We ran r²SCAN+D3(BJ) on Rh incorporated on the Hf sublattice (RhHf) in 1T-hafnium disulfide (1/9 substitution) and found that its ΔE_sub is 5.10 eV.